DFT results

| crystal | space group | theory | result |
|---|---|---|---|
| VMnRuAl | F$\bar{4}$3m, no. 216 | DFT-r2SCAN | occupation n_3d per V atom 3.8; centroid of the occupied V 3d PDOS (E$_F$ = 0) -2.61 eV; occupation n_3d per Mn atom 5.9; centroid of the occupied Mn 3d PDOS (E$_F$ = 0) -2.36 eV; occupation n_4d per Ru atom 7.5; centroid of the occupied Ru 4d PDOS (E$_F$ = 0) -3.22 eV |
| Ti$_8$Sn$_4$ON$_3$ | P$\bar{3}$m1, no. 164 | DFT-r2SCAN | occupation n_2p per O atom 4.9; centroid of the occupied O 2p PDOS (E$_F$ = 0) -7.84 eV; occupation n_2p per N atom 4.1; centroid of the occupied N 2p PDOS (E$_F$ = 0) -5.64 eV |
| Y$_4$ScIr$_5$ | P4/mmm, no. 123 | DFT-r2SCAN | occupation n_4d per Y atom 2.1; centroid of the occupied Y 4d PDOS (E$_F$ = 0) -2.85 eV; occupation n_3d per Sc atom 1.8; centroid of the occupied Sc 3d PDOS (E$_F$ = 0) -2.79 eV; occupation n_5d per Ir atom 8.1; centroid of the occupied Ir 5d PDOS (E$_F$ = 0) -2.59 eV |
| Zr2AgGe2 | P4/mbm | DFT-r2SCAN | occupation n_4d per Zr atom 3.2; centroid of the occupied Zr 4d PDOS (E$_F$ = 0) -2.49 eV; occupation n_4d per Ag atom 9.7; centroid of the occupied Ag 4d PDOS (E$_F$ = 0) -5.55 eV; occupation n_4s per Ge atom 1.3; centroid of the occupied Ge 4s PDOS (E$_F$ = 0) -9.68 eV |